Simulation summary

- C2H2 adsorbed on Ir(100): r2SCAN+rVV10//rev-vdW-DF2 (remark: the same calculation in rev-vdW-DF2 missed its lab check on binding energies) Gibbs free energy change on adsorption (harmonic) at 200 °C and 10 Pa -2.76 eV, Gibbs free energy change on adsorption (harmonic) at 300 °C and 10 Pa -2.50 eV, Gibbs free energy change on adsorption (harmonic) at 400 °C and 10 Pa -2.24 eV
- amorphous 3:1:1 indium-gallium-zinc oxide, In atom (neighbours O at 2.14, 2.16, 2.20, 2.21, 2.26 and 2.27 Å; nearest metal In at 3.04 Å; 3.78 Å from the defect) at an O vacancy holding one H (charge 0; as H on metal; the missing O was bonded to 3 In; nearest metals In at 2.0 Å, In at 2.1 Å, In at 2.1 Å, Ga at 3.5 Å and In at 3.8 Å): DFT (r2SCAN) (remark: a learned potential made the glass; it may ionize in a larger cell; this form is never the stable one in HSE06) spin-up minus spin-down s-electron count in the atomic PAW sphere 0.004 electrons, p component of the local spin magnetization in the PAW sphere 0.001 electrons, d contribution to the atomic spin moment inside the PAW sphere 0.001 electrons
- α-quartz silica, (Al_Si–As_Si) defect complex, N↑ − N↓ equivalent to 1 μB at q = -1 and 0 μB at q = -2: HISS (remark: one charge is never the lowest (negative U); the pair isn't bound at some charges) configuration coordinate displacement ΔQ for the -1/-2 transition 3.01 amu^½ Å, ΔR_max between charge states -1 and -2 0.28 Å
- amorphous Al2O3 with 7.2 OH per nm², C atom (bonded to N and 3 C; one of 2 alike) of intact adsorbed W(NtBu)2(NMe2)2, coverage 0.45 per nm²: r2SCAN ΔSCF on r2SCAN+rVV10 geometries (remark: not checked against measurements; one small patch, and a learned potential made the glass; the surface is metastable, as it has a lower form; at best metastable, as a reacted form is lower) core-level C 1s binding-energy shift (relative to C bonded to N and 3 C in gaseous W(NtBu)2(NMe2)2) 0.09 eV, initial-state part of the C 1s shift (relative to C bonded to N and 3 C in gaseous W(NtBu)2(NMe2)2) 0.63 eV, final-state (screening) part of the C 1s shift (relative to C bonded to N and 3 C in gaseous W(NtBu)2(NMe2)2) -0.54 eV
- amorphous Ga-Zn-O with Ga:Zn = 5:1, O atom (bonded to 4 Ga at 1.88 to 2.21 Å), defect-free, melt-quenched sample 5: r2SCAN with semicore states (remark: such values missed their lab check; a learned potential made the glass) ¹⁷O QCC (C_Q) 2.85 MHz
- hexagonal wurtzite AlN(0001) slab between the Ti-terminated (111) surfaces of two TiN electrodes shorted together, 8 cation planes thick, rock-salt TiN strained to fit the film, abrupt single-domain model, with 2/3 N added for each outermost cation at its top interface, polarized away from the top interface: RPBE on r2SCAN+rVV10 geometries (remark: not checked against measurements; an electrode reconstructed; sensitive to spin in the reference capacitor) top-interface n-type SBH change from its stoichiometric value 0.89 eV
- h-boron nitride [P6₃/mmc], Be_B, N↑ − N↓ equivalent to 1 μB at q = 0 and 0 μB at q = -1: DD-r2SCAN + one-dimensional multiphonon theory with HSE06 coupling (remark: from an extrapolated curve; near or past the s-wave limit, so it only shows fast capture; such values missed their lab check badly, and real capture can be far faster) σp (direct multiphonon, 300 K, q = -1) 3e-14 cm²
- an extra Y atom in amorphous SiOₓ with x = 1.5, charge 0, mean over cells' lowest sites: PBEsol on r2SCAN geometries (remark: not checked against measurements; the glass is a bond-switching model) solution energy with respect to elemental bulk Y 0.32 eV, dissolution energy with respect to a free Y atom -4.29 eV